Computed values

crystal	symmetry	case	theory	remark	result
Pd3CaBa2O6	No. 69	electrons	HSE06 + SOC	-	S (300 K, doping 1e+18 cm⁻³) -734 uV/K; S (300 K, doping 1e+19 cm⁻³) -536 uV/K; S (300 K, doping 1e+20 cm⁻³) -339 uV/K; S (300 K, doping 1e+21 cm⁻³) -150 uV/K
YPt2/InGaAs2 (110) contact	-	-	r2SCAN with HSE06 band edges	this method failed its lab check	Ec − EF at the interface -0.27 eV; EF − Ev at the interface 0.79 eV
La3ONS2	No. 12	S-site vacancy, 4i site at (0.37, 0, 0.52), under the growth conditions most favorable for the defect	r2SCAN with HSE06 band edges	further charges may be stable	formation energy at the VBM for charge state +1 -1.46 eV; formation energy at the VBM for charge state 0 1.23 eV
TaPtBaO6	No. 149	-	DFT-r2SCAN	-	spin-wave stiffness coefficient 118 meV Å²; exchange stiffness constant 0.33 pJ/m
NbInO4	No. 13	F atom occupying an O lattice site, Wyckoff site 4g, x = 0.24, y = 0.12, z = 0.6	r2SCAN with HSE06 band edges	further charges may be stable	(0/+1) CTL below the CBM 0.81 eV
Mg2ScTi3S8	R-3m	-	DFT-r2SCAN	-	mean-field estimate of the ordering temperature 158 K; TCW 149 K
SnFe3Ge	No. 166	-	r2SCAN + SOC	-	MAE/V 0.65 MJ/m³; magnetic anisotropy ΔE 0.10 meV per magnetic atom; μ₀H_K 1.5 T; magnetic hardness parameter 0.82; upper limit of the energy product 239 kJ/m³
AuRuF6	C2/m	-	r2SCAN + SOC	-	MAE/V 0.22 MJ/m³; magnetic anisotropy ΔE 0.15 meV per magnetic atom
Zn2IrMg3	No. 10	193Ir Mössbauer spectrum	DFT-r2SCAN	-	quadrupole splitting (QS) at the Ir site -1.53 mm/s; electric field gradient Vzz at Ir -9.23 ×10²¹ V/m²; iridium electric field gradient (EFG) asymmetry parameter 0.67
Pt2Co2V3	No. 65	-	DFT-r2SCAN	-	μ0M 0.023 T; spin polarisation P(EF) 22 %
Mo2AlNaO8	No. 15	-	DFT-r2SCAN	-	electron Fröhlich coupling constant 6.25
Sr2SiSe4	No. 40	-	r2SCAN+rVV10	-	Sr RMS displacement per axis at 298 K 0.139 Å; Si RMS displacement per axis at 298 K 0.101 Å; Se RMS displacement per axis at 298 K 0.116 Å
Fe4TiHf5	No. 123	-	DFT-r2SCAN	-	μ0M 0.023 T; spin polarisation P(EF) -10 %
Pt6VSb	No. 123	-	r2SCAN + SOC	-	orbital moment of Sb for c-axis magnetisation -0.006 μB; orbital moment per Sb atom (M ∥ a) 0.007 μB
GaAl2Sb3	Cc	interstitial Al, in the growth that favours it most	r2SCAN+rVV10 with HSE06 band edges	further charges may be stable	formation energy at the VBM for charge state +2 1.80 eV; formation energy at the VBM for charge state +1 0.98 eV; formation energy at the VBM for charge state 0 2.54 eV
alpha-quartz-type BeF2	-	-	DFT-r2SCAN	-	Be RMS displacement per axis at 298 K 0.103 Å; F RMS displacement per axis at 298 K 0.131 Å